r2SCAN run on NaRuAlH6 (F-43m) finished: total mass fraction releasable as H₂ = 3.85 %
r2SCAN run on ScIrH₃ (P3̄m1) finished: total mass fraction releasable as H₂ = 1.26 %
r2SCAN run on MgNiH₄ (I4/mcm) finished: total mass fraction releasable as H₂ = 4.63 %